formula & method & remark & length of the breaking Mo-C bond in the transition state [angstrom] & C-O bond length in the transition state (forming bond) [angstrom] & Bader charge on the adsorbate in the transition state (net) [e] & zero-point vibrational energy correction to the forward reaction barrier [eV] \\
\hline
reaction Mo(CH2CHCH2)* + O* → Mo* + CH2CH(CH2)O* on Mo(111) & rev-vdW-DF2 & the saddle has no imaginary mode on a rigid slab; the saddle is only one stage's, and another may be higher; DFT didn't follow the whole path & 3.29 & 1.47 & -1.53 & 0.00 \\